antiperovskite Sr3SbN by AFQMC on cohesion (with the RPA's size correction) -> E_coh (AFQMC) 3.592 eV/atom, fraction of the cohesive energy due to electron correlation 47 %
La12Ni6Zn [Im-3] by r²SCAN -> compression modulus 38 GPa